DFT results

Within r2SCAN, a substitutional bismuth dopant (BiC) in diamond (carbon) is found to have a QTAIM charge of the Bi atom with the defect in the +1 charge state of 1.69 e, a QTAIM charge of the Bi atom with the defect in the 0 charge state of 1.53 e and a QTAIM charge of the Bi atom with the defect in the -1 charge state of 1.40 e.

Within r2SCAN+rVV10, bismuth incorporated on the boron sublattice (BiB) in h-boron nitride in P6_3/mmc, No. 194 is found to have a QTAIM charge of the Bi atom with the defect in the +1 charge state of 1.66 e, a QTAIM charge of the Bi atom with the defect in the 0 charge state of 1.61 e and a QTAIM charge of the Bi atom with the defect in the -2 charge state of 0.83 e.

Bi on Ga's site in GaAl7N8 in Cm (an ordered alloy) was studied in r2SCAN, where its QTAIM charge of the Bi atom with the defect in the +2 charge state equals 1.94 e, its QTAIM charge of the Bi atom with the defect in the +1 charge state equals 1.65 e, its QTAIM charge of the Bi atom with the defect in the 0 charge state equals 1.44 e and its QTAIM charge of the Bi atom with the defect in the -1 charge state equals 0.90 e.

Bismuth incorporated on the gallium sublattice (BiGa) in wurtzite gallium nitride was studied in r2SCAN, where its QTAIM charge of the Bi atom with the defect in the +2 charge state equals 1.94 e, its QTAIM charge of the Bi atom with the defect in the +1 charge state equals 1.68 e and its QTAIM charge of the Bi atom with the defect in the 0 charge state equals 1.50 e.

Bismuth incorporated on the hafnium sublattice (BiHf) in baddeleyite-type hafnium oxide was studied in r2SCAN, where its QTAIM charge of the Bi atom with the defect in the +1 charge state equals 2.64 e, its QTAIM charge of the Bi atom with the defect in the 0 charge state equals 2.28 e and its QTAIM charge of the Bi atom with the defect in the -1 charge state equals 2.04 e.